Compound & Space group & Theory & min. optical phonon freq. at Γ (imag. as negative) [cm^-1] \\
\hline
CaPdCuGa & R3m & PET-OMAD-S (machine-learned potential) & 66.09 \\